copper (Cu) (No. 225), substitutional-interstitial Mo-B pair (Mo on the Cu site), 108-site supercell by PBEsol on rescaled r2SCAN geometries (remark: not checked against measurements; the lone B has another site of nearly the same energy; only an order of magnitude, with no vibrational entropy) => equilibrium log₁₀[c_pair/(c_1 c_2)] in dilute solution at 100 °C (c_1 and c_2 for unpaired atoms, all concentrations per host atom) 9.0, equilibrium log₁₀[c_pair/(c_1 c_2)] in dilute solution at 400 °C (c_1 and c_2 for unpaired atoms, all concentrations per host atom) 5.4
Al (Fm-3m), Cu-Cu pair (Cu on Al's site), 108-site supercell by r2SCAN (remark: not checked against measurements; may not be converged with the k-mesh; only an order of magnitude, with no vibrational entropy) => equilibrium log₁₀[c_pair/(c_1 c_2)] in dilute solution at 100 °C (c_1 and c_2 for unpaired atoms, all concentrations per host atom) 1.5, equilibrium log₁₀[c_pair/(c_1 c_2)] in dilute solution at 400 °C (c_1 and c_2 for unpaired atoms, all concentrations per host atom) 1.2